Simulation summary

compound; system; method; remark; energy of the transition state relative to the neutral site alone and a free H atom [eV]
O vacancy near the interface of the (001) face of monoclinic HfO2 on amorphous SiO2; 2.2 Å into the amorphous SiO2 from interface 1, total charge 0, reaction: among the atoms of Si-Si + a free H atom, a step that breaks Si-Si and Si-O and forms Si-H; HISS; "one path at one site in one model; a more direct path may be much lower; not checked against measurements"; 0.10